Al(CH3O)(CH3)2 at Al-terminated ZrAl3(110) (D0₂₃ phase)
functional: rev-vdW-DF2
remark: some starts fell apart, so it may be short-lived
ΔE_ZPE upon adsorption: 0.03 eV
q_Bader(ads): -1.02 e
adsorption-induced work function shift Δφ for a surface area of 1.47 nm² per adsorbate: -0.28 eV
top harmonic vibrational frequency of the adsorbed species: 3013 cm-1

SiClI3 adsorbed on the Co/Si termination of CoSi2(110)
functional: rev-vdW-DF2
ΔE_ZPE upon adsorption: 0.01 eV
q_Bader(ads): 0.07 e
adsorption-induced work function shift Δφ for a surface area of 1.21 nm² per adsorbate: -0.59 eV
top harmonic vibrational frequency of the adsorbed species: 526 cm-1

Al(CH3)2F* on Pt(111)
functional: rev-vdW-DF2
remark: a bond is so stretched that an adsorbate may be little more than its pieces
ΔE_ZPE upon adsorption: 0.07 eV
q_Bader(ads): 1.25 e
adsorption-induced work function shift Δφ for a surface area of 1.29 nm² per adsorbate: -0.33 eV
top harmonic vibrational frequency of the adsorbed species: 3020 cm-1

Al(dmap)(CH3)2 adsorbed on Al-terminated Ni2Al3(10-11), dmap: 1-dimethylamino-2-propoxide
functional: rev-vdW-DF2
ΔE_ZPE upon adsorption: 0.02 eV
q_Bader(ads): -0.32 e
adsorption-induced work function shift Δφ for a surface area of 1.93 nm² per adsorbate: -0.90 eV
top harmonic vibrational frequency of the adsorbed species: 3051 cm-1